First-principles data

DFT (LDA) predicts that δ-titanium nitride has a density of states within about 0.2 eV of the Fermi energy of 0.413 states/eV per atom and an average electron speed at the Fermi level of 7.140 10⁵ m/s. WC predicts that HfZrTi2P2 in I4mm has a density of states within about 0.2 eV of the Fermi energy of 0.504 states/eV per atom.